DFT results

Crystal & Symmetry & Case & Theory & Result \\
\hline
IrCoGe2 & Fm-3m & - & r2SCAN & net moment 0.43 μB/atom \\
Ga2PAs & - & (110) film, about 10 Å thick & r2SCAN & calculated band gap 0.85 eV \\
Sc4Rh7Ge6 & Im-3m & Mg substituting for Sc, 1 in 8 & PET-OMat-S (machine-learned potential) & substitution energy 1.40 eV \\
ScCuGa2 & Cmcm & - & PET-OMAD-S (machine-learned potential) & volume 15.6 Å³/atom \\